When Mg at the In position in L21 LuAu2In (sublattice concentration 1/8) is calculated with AM05 (remark: doubtful: it includes the strain energy of another functional's geometry), the substitution energy is -0.45 eV.
When vanadium at the Mo position in MoSi2 in Fmmm, no. 69 (+0.75% biaxial strain in the (110) plane, 1/9 doping) is calculated with GGA-PBE, the substitution energy is 0.27 eV.
When Sb at the Sn position in romarchite (SnO) (sublattice concentration 1/16) is calculated with PET-OMat-S (machine-learned potential) (remark: doubtful: it includes the strain energy of another functional's geometry), the substitution energy is 1.01 eV.
When In at the Mo position in 2H-MoS2 in P63/mmc, no. 194 (sublattice concentration 1/8) is calculated with GGA-PBEsol (remark: doubtful: it includes the strain energy of another functional's geometry), the substitution energy is 5.83 eV.
When I at the S position in demicheleite-(Br) (BiSBr) (sublattice concentration 1/8) is calculated with PET-MAD-S 1.6+D3(BJ) (machine-learned potential), the substitution energy is 0.68 eV.
When Mo at the Nb position (site 2 of 2) in LaYNb2O8 in C2, no. 5 (sublattice concentration 1/4) is calculated with r2SCAN+D3(BJ), the substitution energy is 3.26 eV.
When In at the Sn position (site 1 of 2) in Sn2GeSiO8 in Imm2, no. 44 (sublattice concentration 1/8) is calculated with vdW-DF-cx (remark: doubtful: it includes the strain energy of another functional's geometry), the substitution energy is 1.78 eV.
We ran r²SCAN on Sb at the Pb position in C15 Au2Pb (sublattice concentration 1/8) (remark: doubtful) and found that its substitution energy is 0.26 eV.
We ran r2SCAN+rVV10 on Zr at the Th position in ThPdSn in F-43m, no. 216 (sublattice concentration 1/8) (remark: doubtful: it includes the strain energy of another functional's geometry) and found that its substitution energy is 0.61 eV.
When Si substituting for Ga in zinc-blende GaP in F-43m (1 in 16) is calculated with GGA-PBEsol (remark: doubtful: it includes the strain energy of another functional's geometry), the substitution energy is 1.35 eV.
We ran GGA-PBEsol on Mg at the Al position in delafossite CuAlO2 in R-3m, no. 166 (+0.8% biaxial strain in the (0001) plane, 1/7 doping) and found that its substitution energy is 1.75 eV.
We ran GGA-PBE on a Ni substitutional in fcc Cu (sublattice concentration 1/27) and found that its substitution energy is -0.09 eV.
We ran r2SCAN+D3(BJ)-ATM on N at the O position (site 2 of 2) in Mg2TiGeO6 in R3, no. 146 (sublattice concentration 1/24) (remark: doubtful: it includes the strain energy of another functional's geometry) and found that its substitution energy is 5.35 eV.
When Zn at the In position in InGaPAs in P3m1, no. 156 (sublattice concentration 1/9) is calculated with GGA-PBEsol (remark: doubtful), the substitution energy is 0.34 eV.
We ran PET-OMAD-S (machine-learned potential) on Li at the Ag position in AgCuIn4 in I422, no. 97 (sublattice concentration 1/4) and found that its substitution energy is -0.41 eV.
We ran AM05 on W at the Hf position in HfTi3Si4 in Pm, no. 6 (sublattice concentration 1/4) (remark: doubtful: it includes the strain energy of another functional's geometry) and found that its substitution energy is 1.65 eV.
When Mn at the Ta position in TaSiAs in P4/nmm, no. 129 (sublattice concentration 1/8) is calculated with TPSS (remark: doubtful: it includes the strain energy of another functional's geometry), the substitution energy is 1.53 eV.
When Sn at the Nb position in K2NbSbO6 in Fm-3m, no. 225 (sublattice concentration 1/4) is calculated with PET-OMAD-S (machine-learned potential), the substitution energy is 5.55 eV.
We ran SevenNet-0 (machine-learned potential) on Ga at the Mg position (site 1 of 2) in CaMg3H8 in Immm, no. 71 (sublattice concentration 1/6) and found that its substitution energy is 1.47 eV.
When W at the Ti position in TiTaRe2 in Fm-3m, no. 225 (sublattice concentration 1/8) is calculated with PET-OMat-S (machine-learned potential), the substitution energy is 0.42 eV.
When Pd at the Ti position in HfTiO4 in Pmma, no. 51 (sublattice concentration 1/4) is calculated with GGA-PBE, the substitution energy is 8.97 eV.
We ran PBE+D3 on As at the Si position (next to 3 C) in CSi3 in R3m, no. 160 (sublattice concentration 1/21) (remark: doubtful: it includes the strain energy of another functional's geometry) and found that its substitution energy is 1.05 eV.
When Ru at the Fe position in ScFeGe in P31m, no. 157 (sublattice concentration 1/9) is calculated with PET-OMat-S (machine-learned potential), the substitution energy is -0.45 eV.
We ran PET-OMat-S+D3(BJ) (machine-learned potential) on Al at the Mo position in WMoS2Te2 in Cm, no. 8 (sublattice concentration 1/6) and found that its substitution energy is 1.85 eV.